## Co3Rh in P63/mmc, #194
r²SCAN results
G: 83 GPa
Young's modulus: 222 GPa

## Cs2TlGeTe4 in C2, #5
r²SCAN results
G: 5 GPa
Young's modulus: 13 GPa